Computed values

When strontium sulfide (100) with a Ta4N5 (100) overlayer, coincidence cell 2 is calculated with r2SCAN+rVV10, the shortest nearest-neighbor distance across the interface is 2.50 Å and the interface dipole (ID) is 1.36 eV. We ran r²SCAN on Sc2Pd3 (space group Cmcm) and found that its E_form is -0.9 eV/atom. When BaCaI4 (space group P2/c) is calculated with r²SCAN, the clamped-ion permittivity ε_∞ computed with the r2SCAN functional is 3.64. We ran r2SCAN+rVV10 with HSE06 band edges on cobalt (0001)/rhombohedral trifluoride-structured aluminum fluoride (01−12) and found that its n-type barrier height is 2.29 eV. We ran HSE06+SOC on the GaAs1−xSbx (x = 0.625)/In0.4375Al0.375Ga0.1875As0.75Sb0.25 interface, strained to GaAs0.375Sb0.625 (001) and found that its barrier height for electrons going from the first layer to the second layer is -0.0510 eV, its barrier height for holes going from the first layer to the second layer is 0.325 eV, its computed bandgap of the first layer is 0.616 eV and its computed bandgap of the second layer is 0.891 eV. We ran r2SCAN+rVV10 with HSE06 band edges on the calcium sulfate (001)/copper gallium sulfide (101) interface, coincidence cell 2 and found that its barrier height for holes going from the film to the substrate is -3.39 eV and its barrier height for electrons going from the substrate to the film is 2.64 eV. We ran r2SCAN+rVV10 on monolayer bismuth oxychloride stacked on monolayer germanium monosulfide and found that its interlayer adhesion energy is 13.6 meV Å⁻², its interlayer distance is 3.28 Å and its interfacial dipole shift is -0.0795 eV. We ran r2SCAN+rVV10 with HSE06 band edges on Fm-3m NaBr(100) on Pnma CsPbBr3(010) and found that its barrier height for holes going from the film to the substrate is -1.50 eV and its barrier height for electrons going from the substrate to the film is 2.17 eV. When erbium antimonide (100) with a nickel subsulfide (10-11) overlayer, coincidence cell 2 is calculated with r2SCAN+rVV10, the work of separation (WoS) is 1.05 J m-2, the shortest nearest-neighbor distance across the interface is 2.55 Å and the Φ(film) − Φ(substrate) is 0.565 eV. We ran r²SCAN on ScZr2In (space group P4/mmm) and found that its ρ_calc is 6.33 g cm⁻³, its energy relative to competing phases is 40 meV per atom, its crystal binding energy relative to isolated atoms is 4.74 eV/atom and its density of states at the Fermi energy is 0.89 per eV per atom. We ran r2SCAN+rVV10 on magnesium silicon nitride (010) with a niobium-germanium (100) overlayer and found that its shortest nearest-neighbor distance across the interface is 2.07 Å and its interface dipole (ID) is 0.170 eV. When P6/mmm ThIr5(10-10) on P-3m1 Ge2Sb2Te5(0001) is calculated with r2SCAN+rVV10 with HSE06 band edges (remark: this method failed a lab check: a barrier's change between two metals on one substrate), the n-type barrier height is 0.108 eV and the p-type barrier height is 0.225 eV.